* pristine ruthenium (0001) substrate, C atom (bonded to 2 H, C and P) of intact adsorbed BuPO3H2, coverage 0.63 × 10¹⁴ cm⁻²: RPBE ΔSCF on r2SCAN+rVV10 geometries (remark: not checked against measurements) core-level C 1s binding-energy shift (relative to C bonded to 2 H, C and P in gaseous BuPO3H2, after adding the adsorbate-free surface's work function) -0.91 eV
* amorphous SiO2 grafted with 4.1 Si-CH3 per nm², one impact of a neutral 25 eV Ar atom, incident along the surface normal, on a trajectory passing 1.54 Å from the O atom 3.2 Å below the top and 1.40 Å from the O atom 5.8 Å below the top, substrate at 0 K, depth measured down from the topmost host atom, negative above it: r2SCAN molecular dynamics (remark: the total energy wasn't well conserved; one trajectory, not a mean; a learned potential made the glass) projectile kinetic energy at 36.7 fs 23.68 eV, projectile kinetic energy at 42.9 fs 20.81 eV, projectile kinetic energy at 72.2 fs 3.25 eV, projectile kinetic energy at 106.7 fs 1.03 eV, projectile kinetic energy at 243.2 fs 1.96 eV, projectile kinetic energy at 340.7 fs 1.94 eV
* monoclinic ZrO2 (P2_1/c, No. 14), Nb at the Zr position, charge -1, spin 1, about C1 symmetry, nucleus: Nb with 7 O at 2.11 to 2.28 Å, part of the defect and with the most spin: PBEsol on HSE06 geometries ∫(ρ↑ − ρ↓) dV over the atom's Voronoi cell 1.244 electrons
* SiCl2 adsorbed on Si(111), with one H on each top Si atom, coverage 0.87 per nm², intact: RPBE-D3//r2SCAN+rVV10 (remark: not checked against measurements) E_slab+ads − E_slab − E_ads,free -0.40 eV
* (001)-oriented polar orthorhombic Hf0.5Zr0.5O2 (space group Pca2_1) between short-circuited (0001)-oriented titanium electrodes, 8 cation planes thick, ordered alloy, hcp Ti strained to fit the film, abrupt single-domain model, polarization counted from cubic fluorite, polarized from bottom to top, with one O moved from the film's outermost layer into the electrode at the bottom interface, one per 79 Å², neutral cell: PBEsol with a finer k-mesh on r2SCAN+rVV10 geometries (remark: the same calculation in r2SCAN+rVV10 missed its lab check; the film became distorted at an interface) energy cost of moving the O atom from the film into the electrode 0.04 eV
* second intermediate in the aqueous cleavage of the Ti-N bond of TiF3-NHTi(OH)3 (a cluster model of the oxidised surface of a nitride of Ti) by HF with H3O⁺, 3 further explicit waters, etchant at 1 mol/L, its parts already together, a path on which the metal first binds the new group; at this point: with the bond whole and a new group other than water on the metal: B3LYP-D4/C-PCM r(Ti–N_leaving) 2.054 Å, d(Ti–O) of the new bond 2.186 Å, angle between the newly formed bond and the leaving-group bond 176 degrees
* clean rutile GeO2(110), ordered monolayer of the amine C8H19N (R-NH2 → RNH2*, R = octyl), Γ = 3.74 molecules nm⁻², 2/cell: rev-vdW-DF2 (remark: sensitive to the slab's thickness) number of gauche defects in the chains 0 per cell, average number of bonds to the surface 1 per molecule, mean molecule–substrate nitrogen–germanium bond distance 2.12 Å
* amorphous In-Zn oxide (In:Zn = 5:1), O atom (bonded to 2 In and 1 Zn; 2.92 Å from the defect) at an O vacancy holding two H (charge 0; as two H on metals; the missing O was bonded to 2 In and 1 Zn; nearest metals Zn at 1.9 Å, In at 2.2 Å, In at 2.4 Å, Zn at 3.2 Å and In at 3.4 Å): HSE06 on r2SCAN geometries (remark: such values missed their lab check; a learned potential made the glass; the structure isn't a minimum in HSE06; the sign means little, as η is near 1) C_Q(¹⁷O) 4.73 MHz
* hexagonal GaN, B at the Ga position adjacent to Ca at the Ga position, charge -1, Cs symmetry, local vibrational mode: the 3rd highest of 8 found about its light atoms, mostly of atoms other than the defect's B: r2SCAN meta-GGA (remark: the structure may be metastable in r2SCAN) fraction of the mode's kinetic energy on an N atom 1.56 Å from the defect's B (larger fraction of 2 such atoms) 0.31, fractional contribution to the mode's kinetic energy from the smaller contributor of 2 nitrogen atoms 1.56 Å from the defect's boron 0.31, fractional contribution to the kinetic energy of the mode from one nitrogen atom located 1.46 Å from the defect boron 0.23, KE(defect B)/KE(mode) 0.06
* cubic ZrN (Fm-3m, No. 225), [100] tensile test at a constant confining pressure of 4 GPa, other stresses relaxed, stress and strain measured from the hydrostatically compressed state: r2SCAN meta-GGA volumetric strain at a tensile strain of 1% 0.6 %, volumetric strain at a tensile strain of 2.5% 1.6 %, volumetric strain at a tensile strain of 5% 3.4 %, volumetric strain at a tensile strain of 7.5% 5.1 %
* gaseous SiMe2F, name: fluorodimethylsilicon: binary-encounter-Bethe (BEB) theory on G0W0 levels//ωB97X-D3(BJ) (remark: not checked against measurements) 10 eV total electron ionisation (EI) cross-section 0.223 Å², 12 eV total electron ionisation (EI) cross-section 0.511 Å², 15 eV total electron ionisation (EI) cross-section 1.22 Å², 20 eV total electron ionisation (EI) cross-section 3.51 Å², 30 eV total electron ionisation (EI) cross-section 6.91 Å², 50 eV total electron ionisation (EI) cross-section 9.74 Å²
* adlayer of CuCp on Al/Cu-terminated θ-CuAl2(101), slab area 1.88 × 10⁻¹⁴ cm² per cell: rev-vdW-DF2 (remark: not checked against measurements) integral formation energy per adsorbate at 0.5 nm⁻², Cu(s)/CH4(g)/H2(g) references 5.08 eV, integral formation energy per adsorbate at 1.1 nm⁻², Cu(s)/CH4(g)/H2(g) references 5.08 eV, integral formation energy per adsorbate at 2.7 nm⁻², Cu(s)/CH4(g)/H2(g) references 5.30 eV, integral formation energy per adsorbate at 3.2 nm⁻², Cu(s)/CH4(g)/H2(g) references 5.42 eV, integral formation energy per adsorbate at 4.3 nm⁻², Cu(s)/CH4(g)/H2(g) references 5.55 eV, integral formation energy per adsorbate at 5.3 nm⁻², Cu(s)/CH4(g)/H2(g) references 6.14 eV
* aminated monoclinic HfO2(001), with 3.8 bridging NH2 and 3.8 bridging OH per nm², surface Hf atom (bonded to 5 O and N, and to F of the adsorbate; 1.1 Å below the adsorbate-free surface's top heavy atom; Hf-O 2.02 to 2.31 Å, Hf-N 2.23 Å, Hf-adsorbate F 2.01 Å) beside reacted ClF3 (split into ClF (with no bond to the surface) and 2 × F (on Hf)), coverage 0.95 per nm²: r2SCAN on r2SCAN+rVV10 geometries (remark: the surface is metastable, as it has a lower form; other products may be lower) Bader charge on Hf in the ground state 2.65 e, Bader charge on core-ionised Hf, counting the hole's positive charge 2.81 e
* polar o-phase (Pca21) Hf0.5Zr0.5O2 (001) layer between two grounded Si-terminated CoSi2 (001) contacts, 8 cation planes thick, ordered alloy, fluorite-type CoSi2 strained to fit the film, abrupt single-domain model, polarization counted from cubic fluorite, with 1/2 F added for each outermost cation at its top interface, polarized toward the top interface, at the interface that the polarization points away from: r2SCAN+rVV10 (remark: not checked against measurements; the electrode is strained by up to 5.1%) interface distance d from the film's terminal cations to the electrode's first atomic layer 2.85 Å, rumpling of the electrode's first atomic plane 0.10 Å, Bader charge summed over the near half of the electrode, per interface area 4.01 e/nm², mean QTAIM charge of the outermost O atoms in the film -1.50 e, Δz_max of the film's O beyond its outermost cations 1.22 Å
* Pt(111)-supported Ti3 cluster: r2SCAN+rVV10 (remark: this method missed its lab check; reactions weren't searched for, so a lower one may exist) relative energy of the surface-bond-cleaving geometry versus the lowest-lying intact geometry -2.62 eV
* β-Si3N4(0001) surface with 6.0 NH2/nm² and 6.0 NH/nm², reaction N-H* + MnCp2 → N-Mn(C5H5)* + CpH (first ligand exchange), slab model with a 1.50 nm² lateral cell: RPBE//r2SCAN+rVV10 (remark: not checked against measurements) reaction energy from separated reactants to separated products 0.51 eV, energy change from the separated reactants to the separated products, at the energetically preferred site found 0.40 eV, pre-desorption reaction energy, from separated reactants to adsorbed products 1.30 eV, desorption energy of the gaseous product -0.79 eV